Task: estimate the HSE06 hybrid DFT result for neutral v(Ir) in Ba₂IrO₆ (No. 186) (simulation box of 54 atoms).
Answer: density of states within about 0.4 eV of the Fermi level 0.246 states/eV per atom

Q: What does SevenNet-l3i5 (machine-learned potential) give for the (010) surface of LaCo2Zn5 (Immm) (3.6 Å film)?
A: The surface energy is 1.0 J/m².

Q: What does MACE-MPA-0 (machine-learned potential) give for Ba₃Al₂SnO₉ (No. 164)?
A: The shear modulus (Hill average) is 67.34 GPa, the Young's modulus (Hill average) is 172.3 GPa, the elastic constant C11 is 227.1 GPa, the elastic constant C12 is 87.32 GPa, the elastic constant C13 is 77.90 GPa and the elastic constant C33 is 232.4 GPa.

Task: estimate the PBEsol+SOC result for neutral v(Cu) in LiSr₂CuO₄ (No. 123) (simulation box of 32 atoms) (remark: doubtful: the moment doesn't fit the electron count, so bands are partly filled on this k-mesh).
Answer: calculated gap between filled and empty levels 0.000 eV